First-principles data

With MACE-MPA-0 (machine-learned potential), we obtain for Hf2S3Se (space group P3m1) (remark: doubtful: it includes the strain energy of another functional's geometry) an E_form of -1.51 eV atom⁻¹.